Computed values

BaPd2Ga3 (Cmcm) | r2SCAN | 5d-projected local density of states at the Fermi level per eV per barium atom: 0.49 | 4d-projected local density of states at the Fermi level per eV per palladium atom: 0.27 | 4s-projected local density of states at the Fermi level per eV per gallium atom: 0.033 | 4p-projected local density of states at the Fermi level per eV per gallium atom: 0.44